Calculated properties

Crystal  Symmetry  Case  Method  Remark  Result
an O vacancy with added NH near the interface of amorphous HfO2 on amorphous In2O3  -  0.0 Å into the amorphous HfO2 from interface 1  HISS  one site in one model; the glass itself may hold the carrier; the passivant doesn't stay bonded at the defect; the defect moves or rebonds away from this site; its depth differs with its charge; the same calculation in HSE06 missed its lab check  (+5/0) charge transition level above the a-In$_2$O$_3$ VBM 2.19 eV
Ge interstitial in a-Zr$_2$Al$_2$O$_7$  -  charge: +2, configurational average over supercells  DFT-r2SCAN  a learned potential made the glass  QTAIM charge of Ge at the start of migration 1.33 e; total magnetic moment in the initial state of migration 0.0 μB; shortest interatomic distance to Ge in the initial state of migration 1.90 Å; initial-state strain energy of the glass matrix for migration 4.15 eV
Ta(NMe2)5 adsorbed on fluorinated bixbyite Y2O3(111), with 3.1 bridging F per nm²  -  non-dissociative adsorption, θ = 0.52 nm⁻²  r²SCAN+rVV10 in VASP  not checked against measurements  binding energy to the surface (negative if bound) -1.40 eV
reaction Ni(PF3)* → Ni* + PF3* on Ni/Si-terminated NiSi(010) (axes b < a < c)  -  -  r²SCAN+rVV10//rev-vdW-DF2  the same calculation in rev-vdW-DF2 missed its lab check; the surface itself rearranges; no saddle, as the path falls straight to the products  E$_{max}$(proposed path) − E(adsorbed reactant) 0.54 eV
amorphous In-Ga oxide (In:Ga = 1:1)  -  hydroxyl's O at interstitial H (charge +1)  HSE06 ΔSCF on r²SCAN geometries  a learned potential made the glass; without the cell's charged background, about 0.2 eV higher per unit of positive charge; some sites include a lasting rearrangement of the glass  mean O 1s core-level binding-energy shift over 32 sites (relative to the O mean in the defect-free film) 1.37 eV; XPS binding-energy shift of O 1s from the oxygen average in the defect-free film (lowest value among 32 sites) 0.50 eV; maximum ΔE$_B$(O 1s) over 32 sites, referenced to the mean for O in the defect-free film 2.13 eV; average O 1s binding energy shift of the 5 O atoms coordinated by 2 In, with respect to the O average in the defect-free film 1.10 eV; average O 1s BE shift for the 9 sites with 2 In and 1 Ga nearest neighbors (vs. the O mean in the defect-free film) 1.43 eV; average O 1s binding energy shift of the 5 O atoms coordinated by 3 In, with respect to the O average in the defect-free film 1.48 eV
HfZrO$_4$ (HZO)  Pc, #7  pair made of a W dopant on a Hf site and a Zr vacancy, polar orthorhombic phase, Hf and Zr in alternate (001) planes, charge -1, spin 1/2, about C1 symmetry, nucleus: Zr with 7 O at 2.00 to 2.29 Å, 2.13 Å from the atom with the most spin  PBEsol on HSE06 geometries  this charge is never the stable one; the isotropic part lacks core polarization  b(⁹¹Zr) (axial hf coupling, A∥ = a + 2b) -1.60 MHz
hydroxylated anatase TiO$_2$(001) surface (4.7 terminal OH/nm²)  -  C atom (in C11H24N3Zr; bonded to 3 H and N; one of 6 alike) of reacted ZrCp(NMe2)3 (turned into C11H24N3Zr (with H from the slab, on O)), surface coverage 0.78 nm⁻²  r²SCAN ΔSCF on r²SCAN+rVV10 geometries  not checked against measurements; the real surface's full reconstruction is left out; other products may be lower  C 1s XPS peak shift on the binding-energy scale, referenced to the C site bonded to 3 H and N in the gas-phase ZrCp(NMe2)3 precursor -0.15 eV; initial-state part of the C 1s shift (relative to C bonded to 3 H and N in gaseous ZrCp(NMe2)3) 0.75 eV; final-state contribution to the C 1s core-level binding-energy shift relative to C bonded to 3 H and N in gas-phase ZrCp(NMe2)3 -0.90 eV
clean Ir(111)  -  ordered monolayer of the thiol C6H6S (R-SH → RS* + ½ H2, R = phenyl)  BEEF-vdW on rev-vdW-DF2 geometries  not checked against measurements; a thicker slab probably binds a little more strongly; a small difference, which magnifies errors  ΔE$_{rxn}$ per additional molecule for a coverage change from 3.93 to 4.49 nm⁻² (exothermic if negative) 0.4 eV; ΔE$_{rxn}$ per additional molecule for a coverage change from 4.49 to 5.24 nm⁻² (exothermic if negative) 0.3 eV